First-principles data

* Ag<sub>2</sub>Al [#8], neutral aluminum antisite on the silver site (site 4 of 4), 36-atom cell: DFT (r2SCAN) electronic DOS in a window of about ±0.4 eV centered on the Fermi energy 0.261 states/eV per atom
* Ta<sub>5</sub>W<sub>4</sub>Pd [#123], neutral tantalum antisite on the tungsten site (8-fold site), 40-atom cell: MS-B86bl electronic DOS in a window of about ±0.4 eV centered on the Fermi energy 0.762 states/eV per atom
* BiP [P2/m]: hybrid DFT (HSE06) electronic DOS in a window of about ±0.4 eV centered on the Fermi energy 0.114 states/eV per atom
* NbSn<sub>2</sub>Se<sub>3</sub>S<sub>3</sub> [#8]: r2SCAN+D3(BJ)-ATM electronic DOS in a window of about ±0.4 eV centered on the Fermi energy 0.241 states/eV per atom, alloy formation enthalpy from the C2/m parent compounds NbSn<sub>2</sub>S<sub>6</sub> and NbSn<sub>2</sub>Se<sub>6</sub> -8.132 meV per atom